formula; space group; system; method; remark; result
gallium nitride; -; Be_Ga–P_N pair, charge +1, C1 symmetry, local vibrational mode: the highest of 8; RPBE at r²SCAN's lattice; -; harmonic wavenumber 866 cm-1
breaking of the Mo-O bond in a cluster model of MoO3, MoO2(OH)-OMoO2OH, on reaction with HF in the aqueous phase; -; 6 further explicit waters, etchant at 1 mol/L, a path on which the metal first binds the new group; ωB97M-V/C-PCM//B3LYP-D4; "this method missed its lab check; the change with temperature is unreliable; the metal has fewer neighbors than in many solids, so may react far more easily than its film; the metal may hold too few waters; ωB97M-V's barriers on metals are below measured ones; forms with a further bridge, which can be much lower, were left out"; log10 of the Eyring rate per bond in s⁻¹ (80 °C, 1 mol/L of etchant) 3.4
amorphous In-Ga-Zn-O (In:Ga:Zn = 5:1:3); -; "Zn atom (bonded to 4 O; 3.88 Å from the defect) at interstitial H (charge -1; as a hydroxyl; nearest metals Zn at 2.3 Å, In at 2.6 Å, Ga at 2.8 Å, In at 2.9 Å and Zn at 3.0 Å)"; r²SCAN; "not checked against measurements; a learned potential made the glass; it may ionize in a larger cell; metals trap two of the electrons, and in HSE06 such forms are almost never as stable as charge +1; without the cell's charged background, about 0.2 eV higher per unit of positive charge; with the core hole its sign may differ"; "initial-state Zn 1s binding-energy shift (relative to its element's mean in the defect-free film) 0.20 eV; initial-state Zn 1s binding-energy shift (relative to the same atom without the defect) -0.01 eV"
CH3CHC* dissociation to CH2CHC* + H* on the (110) face of Al-terminated D0₂₃ (ZrAl3-type) ZrAl3; -; -; rev-vdW-DF2; this method missed its lab check; activation barrier from the adsorbed reactant 1.18 eV
Ta(110)/wz-Ga0.67Sc0.33N(0001)/Ta(110) heterostructure under short-circuit conditions; -; 8 cation planes thick, ordered alloy with zigzag chains of the rarer cation, bcc Ta strained to fit the film, single domain; RPBE on r²SCAN+rVV10 geometries; "not checked against measurements; the electrode is strained by up to 6.4%; an interface reacted; rough, as the potential in the film isn't linear"; out-of-plane electric field in the film (negative if it opposes the polarization) -0.7 MV/cm
indium phosphide; -; Si_In–v_In pair, charge -1, spin 1/2, about C1 symmetry, nucleus: Si with 4 P at 2.24 to 2.33 Å, part of the defect, 4.98 Å from the atom with the most spin; r²SCAN on HSE06 geometries; the isotropic part lacks core polarization; "isotropic ²⁹Si hyperfine coupling a 0.83 MHz; axial ²⁹Si hyperfine coupling b (A∥ = a + 2b) -0.11 MHz"
Si(110) with adsorbed H covering the rest of the surface; -; band of the Si-H stretch of SiH bonded to three Si (one mode per cell) beside the reacting site before the step SiH2Cl2(g) → SiHCl2* + H* (at two bonded surface atoms (bare Ge and bare Ge)), 1.3 nm² cell; r²SCAN+rVV10; -; "harmonic wavenumber 2143 cm-1; anharmonic wavenumber (Morse estimate) 2063 cm-1; harmonic wavenumber with D in place of H 1541 cm-1"
single F atom adsorbed on clean RuO2(110); -; -; rev-vdW-DF2; the same calculation in r2SCAN+rVV10 missed its lab check on barriers; "hopping diffusion barrier in the easiest direction 0.938 eV; hopping diffusion barrier in the second easiest direction 2.690 eV"
amorphous In-Ga-Zn-O (In:Ga:Zn = 10:1:1); -; "Ga atom (bonded to 4 O; 2.77 Å from the defect) at an O vacancy holding one H (charge +1; as H on metal; the missing O was bonded to 2 Ga and 1 Zn; nearest metals Ga at 1.8 Å, Zn at 1.9 Å, Ga at 2.8 Å, Ga at 3.2 Å and In at 3.5 Å)"; HSE06 on r²SCAN geometries; "such values missed their lab check; a learned potential made the glass; the sign means little, as η is near 1"; quadrupole coupling C_Q of ⁷¹Ga 18.3 MHz
polar orthorhombic (Pca21) Hf0.5Zr0.5O2 with Sr on 3.12% of the cation sites and Ta on 6.25% of the cation sites; -; stress-free, one quasi-random Zr15Hf14Ta2SrO64 cell, uniform polarization reversal with the polar and spacer layers swapping roles; GGA-PBEsol; not checked against measurements; "switching barrier 53.5 meV per formula unit; energy of the reversed state relative to the start, with the dopants left in place 0.5 meV per formula unit; spontaneous polarization (half the charge switched along c) 54.3 μC/cm²"
amorphous In-Zn-O with In:Zn = 5:1; -; O atom (bonded to 3 In at 2.16 to 2.18 Å), defect-free, quenched sample 5; r²SCAN with semicore states; "such values missed their lab check; a learned potential made the glass"; quadrupole coupling C_Q of ¹⁷O 5.30 MHz
In2O3 in the amorphous state; -; "In atom (bonded to 5 O; to 6 O without the defect; 2.81 Å from the defect) at an O vacancy holding one H (charge +1; as H on metal; the missing O was bonded to 4 In; nearest metals In at 2.0 Å, In at 2.3 Å, In at 2.4 Å, In at 2.8 Å and In at 4.0 Å)"; LAK on r²SCAN geometries; "such values missed their lab check, which had only other elements; a learned potential made the glass"; quadrupole coupling C_Q of ¹¹⁵In 309 MHz
(101) face of alpha-cristobalite SiO2 carrying 4.9 hydroxyls per square nanometre as single silanols; -; "C atom (in C10H10LaO3; bonded to H, O and 2 C; one of 2 alike) of the adsorbed product of the step O-La(C5H5)2* + O3 → O-La(C5H5)(C5H5O3)* (earlier: LaCp3 binds at O-H and loses Cp as CpH), coverage 0.61 per nm²"; PBEsol ΔSCF on r²SCAN+rVV10 geometries; "not checked against measurements; the product may have lower forms; less sure, as electrons probably drifted into a level that the hole pulls down"; core-level C 1s binding-energy shift (relative to C bonded to H, 2 C and La in gaseous LaCp3) 1.60 eV
gas-phase silylation Mo(CH2CHCH2)Cp(CO)2 + Si2Cl6 → Mo(SiCl3)Cp(CO)2 + SiCl3CH2CHCH2; -; -; ωB97M-V//ωB97X-D3(BJ); not checked against measurements; activation enthalpy at 298 K (from separated reactants, singlet path) 158.3 kJ/mol
Ir(CH2CHCH2)3 adsorbed on Ir(111) precovered with 3.1 CH2CHCH2 per nm²; -; 1.61 nm² cell; rev-vdW-DF2; -; "shortest bond from adsorbate C to surface Ir 2.14 Å; longest Ir-C bond length within the adsorbate 2.18 Å; longest C-C bond length within the adsorbate 1.50 Å"
dissociation of adsorbed SiH3Cl into adsorbed SiH3 and adsorbed Cl on the Si-terminated (011) surface of PtSi (b < a < c setting) precovered with 5.1 F per nm²; -; 1.58 nm² cell; harmonic transition-state theory on optB88-vdW//rev-vdW-DF2; "the same calculation in rev-vdW-DF2 missed its lab check on clean surfaces' barriers; the surface itself rearranges; the layer rearranges into a higher form than its reference, and a lower one may exist"; log10 of the backward rate constant in s⁻¹ (300 °C, per site at unit coverages) 1.0
α-alumina; R-3c, #167; C_Al–Hf_Al pair, charge +1, spin 1/2, about C3 symmetry, nucleus: C with 3 O at 1.39 Å, part of the defect and with the most spin; DD-PBE0 on HSE06 geometries; this charge is never the stable one; "isotropic ¹³C hyperfine coupling a 513 MHz; axial ¹³C hyperfine coupling b (A∥ = a + 2b) 78.0 MHz; net spin on the atom (in its Voronoi cell) 0.692 electrons"
AlEt3 adsorbed on fluorinated anatase TiO2(101), with 5.2 terminal F and 5.2 bridging F per nm²; -; coverage 0.86 per nm², intact; RPBE-D3//r²SCAN+rVV10; "not checked against measurements; the gap nearly closes, so it's sensitive to the cell and method; counts from the monomer, though the vapour can be largely dimers; at best metastable, as a reacted form is lower in r2SCAN+rVV10"; adsorption energy (negative if bound) -1.31 eV
germanium; Fd-3m, #227; N on Ge's site at the coherent twin boundary on (111), charge 0, with its carrier, as in a heavily doped crystal; r²SCAN (VASP); not checked against measurements; "segregation energy (on the site nearest the fault plane, negative if bound) -0.011 eV; segregation energy (on the lowest site near the fault, negative if bound) -0.053 eV"
amorphous Ga-Zn-O with Ga:Zn = 1:2; -; "O atom (bonded to 1 Ga and 2 Zn; 3.60 Å from the defect) at an O vacancy holding one H (charge +1; as H on metal; the missing O was bonded to 1 Ga and 3 Zn; nearest metals Ga at 1.9 Å, Zn at 2.0 Å, Zn at 2.5 Å, Zn at 2.6 Å and Zn at 3.5 Å)"; HSE06 on r²SCAN geometries; "such values missed their lab check; a learned potential made the glass"; quadrupole coupling C_Q of ¹⁷O 4.73 MHz
aluminum arsenide; -; v_As–H_i pair, charge -1, Cs symmetry, atom: the defect's H, with 2 Al as neighbours; r²SCAN; -; bond angle Al-H-Al 178 degrees
a free-standing (111) film of 2 cation layers cut from polar orthorhombic (Pca21) HfO2; -; polar axis c, with 4 × (O replaced by 2 F) on each face per 45 Å² cell; HSE06 on r²SCAN+rVV10 geometries; not checked against measurements; energy of the crystal that it was cut from relative to the bulk monoclinic (P21/c) phase 72.4 meV per cation
clean GaAs(110); -; "reaction PH3(g) → PH2* + H* (dissociative adsorption; PH2 goes to the In atom and H to the As atom) at two bonded surface atoms (bare In and bare As), 1.35 nm² cell"; ωB97M-V//r²SCAN+rVV10; "not checked against measurements; the adsorbed state is at another site"; adsorption energy before reaction (negative if bound) -0.77 eV
HZO; Pc, #7; Y_Zr, polar orthorhombic phase, Hf and Zr in alternate (001) planes, charge 0, spin 1/2, about C1 symmetry, nucleus: Y with 7 O at 2.15 to 2.38 Å, part of the defect, 2.38 Å from the atom with the most spin; DD-PBE0 on HSE06 geometries; a lower, rearranged state exists; net spin on the atom (in its Voronoi cell) -0.002 electrons